First-principles data

alpha-cristobalite SiO<sub>2</sub> (101) surface carrying 4.9 × 10¹⁴ single silanols/cm², cell's unreacted O-H bonds (1, held in place) around the step O-H* + MoOCl4 → O-MoOCl3* + HCl, 1.6 nm² cell by PBEsol Born charges (remark: not checked against measurements; rough, from few k-points) => combined infrared band strength of their stretches prior to the step, for polarisation normal to the surface 2 km/mol
(110) face of silicon with one hydrogen atom chemisorbed on each outermost atom, cell's unreacted Si-H bonds (9, held in place) around the step Si-H* + SiMe3(NMe2) → Si-SiMe3* + HNMe2, 1.3 nm² cell by PBEsol Born charges (remark: not checked against measurements; rough, from few k-points) => combined infrared band strength of their stretches prior to the step, for polarisation normal to the surface 71 km/mol
Ge(100)-(2×1), with one OH and one H on each dimer, and every OH on the same side of the row, cell's unreacted Ge-H bonds (4, held in place) around the step O-H* + Hf(NEtMe)4 → O-Hf(NEtMe)3* + HNEtMe, 1.3 nm² cell by PBEsol Born charges (remark: not checked against measurements; the product may have lower forms; rough, from few k-points) => total integrated IR intensity of their stretching bands after the step (out-of-plane polarization) 54 km/mol
Si0.5Ge0.5(100)-(2×1), with one H on each dimer atom, cell's unreacted Ge-H bonds (4, held in place) around the step Si-H* + SiMe3(NMe2) → Si-SiMe3* + HNMe2, 1.2 nm² cell by PBEsol Born charges (remark: not checked against measurements; one random arrangement of the alloy; rough, from few k-points) => combined infrared band strength of their stretches prior to the step, for polarisation normal to the surface 102 km/mol
AlN(10-10) with NH<sub>2</sub> and H coadsorbed one per site on all first-layer Al and N atoms respectively, cell's unreacted N-H bonds (10, held in place) around the step N-H* + Hf(NMe2)4 → N-Hf(NMe2)3* + HNMe2, 0.9 nm² cell by PBEsol Born charges (remark: not checked against measurements; rough, from few k-points) => combined infrared band strength of their stretches prior to the step, for polarisation normal to the surface 138 km/mol
hydroxyl-covered (0001) face of alpha-Al<sub>2</sub>O<sub>3</sub> with 15.3 bridged OH groups/nm², cell's unreacted O-H bonds (18, held in place) around the step O-H* + SiH2Cl2 → O-SiH2Cl* + HCl, 1.4 nm² cell by PBEsol Born charges (remark: not checked against measurements; rough, from few k-points) => combined infrared band strength of their stretches prior to the step, for polarisation normal to the surface 109 km/mol
β-Si<sub>3</sub>N<sub>4</sub>(0001) with NH<sub>2</sub> and NH coverages of 6.0 and 6.0 nm⁻², cell's unreacted N-H bonds (16, held in place) around the step N-H* + Hf(NMe2)4 → N-Hf(NMe2)3* + HNMe2, 1.5 nm² cell by PBEsol Born charges (remark: not checked against measurements; rough, from few k-points) => combined infrared band strength of their stretches prior to the step, for polarisation normal to the surface 196 km/mol